Formula; Space group; Case; Method; Remark; Result
VTeSe4; -; sheet; SCAN+rVV10; -; "computed widest gap near the Fermi level 0.219 eV; computed gap between filled and empty levels 0.219 eV"
InGaB₂As₄(0 1 0) surface; P1; 9.2 Å thick; DFT-HSE06; -; computed smallest direct gap 1.239 eV
MgRh₂In; P4/mmm; neutral point defect v_In, periodic cell with 32 atoms; DFT-r2SCAN; -; density of states within about 0.4 eV of the Fermi level 0.482 states/eV per atom
CdSnGePAs; P1; point defect Te_As, 1/7 substitution; HISS; -; density of states within about 0.4 eV of the Fermi level 0.107 states/eV per atom
La₂IrRhAu; Pm; -; rVV10; -; density of states within about 0.4 eV of the Fermi level 0.641 states/eV per atom
Mg₂Hf₂Pt₄Sb₃As; C2; -; DFT-PBEsol; -; energy of mixing from MgHfPt2Sb2 and MgHfPt2As2 in the I-42d structure 11.20 meV/atom
CaLa₄Se₅; I4/m; point defect Te_Se (next to 1 Ca and 5 La), 1/15 substitution; r²SCAN+D3(BJ); -; density of states within about 0.4 eV of the Fermi level 0.502 states/eV per atom
L10 VRh; -; -; r²SCAN+rVV10; -; formation energy -0.40 eV per atom
MnSn2O2Cl2; -; Te substituting for Cl in a sheet, 1 in 10; r²SCAN+rVV10; not the ground state; "net spin moment of the cell 24 μB; largest spin moment on one atom 4.310 μB"
Ag₂HPO₄; P3₁12; point defect Pt_Ag (5-fold site), 1/6 substitution; DFT-r2SCAN; -; substitution energy 1.71 eV
Ni4Cu3Al; Pmm2; neutral Ni-on-Al antisite, 32-atom cell; DFT-HSE06; -; density of states within about 0.4 eV of the Fermi level 0.499 states/eV per atom
TaPd; P4/mmm; (110) surface, 5.9 Å film; HISS; doubtful: it includes the strain energy of another functional's geometry; surface energy 2.50 J/m²
Hf₂NbTe₆; C2/m; free-standing 2D crystal, 1-layer-thick film; DFT (LDA); -; density of states within about 0.2 eV of the Fermi level 0.517 states/eV per atom
Mn₂VGeN; I4/mcm; -; DFT-PBEsol; -; formation energy -0.55 eV per atom
WRh₅; P6̄2m; neutral point defect v_W, 36-atom supercell, W-rich conditions; MS-PBEl; doubtful: it includes the strain energy of another functional's geometry; formation energy 3.65 eV
Zn₂SiGeP₃Sb; P1; -; HISS; doubtful; electron effective mass 0.45 electron masses
NbVFe2; P4/mmm; -; PBEsol+DMFT; -; computed band gap 0.00 eV
TiTaMo2; P4mm; (110) surface, 6.7 Å film; r²SCAN+SOC; -; work function 4.71 eV
Ba2Pt6GaAs; R-3m; (11-20) surface, 13.4 Å film; BEEF-vdW; doubtful: it includes the strain energy of another functional's geometry; surface energy 0.85 J/m²
LiCdPSe4; I-4; Zn substituting for Li, 1 in 5; DFT-HSE06; -; "computed widest gap near the Fermi level 2.537 eV; computed gap between filled and empty levels 0.000 eV"
YbAu2Si2; I4/mmm; (100) surface, 6.4 Å film; DFT-HSE06; -; work function 4.35 eV
La2BiO2; I4/mmm; Se substituting for O, 1 in 10; MS1; doubtful: it includes the strain energy of another functional's geometry; substitution energy 5.48 eV
Rb₃K₂CuSb₂; R3̄m; -; M06-SX; -; "computed widest gap near the Fermi level 1.582 eV; computed gap between filled and empty levels 1.582 eV"
2H-TaSe2; P63/mmc; Pt substituting for Ta, 1 in 8; DFT (LDA); doubtful: the cells may differ in a second way, such as a distortion that only some of them made, so their differences needn't come from the stated change; density of states within about 0.4 eV of the Fermi level 0.449 states/eV per atom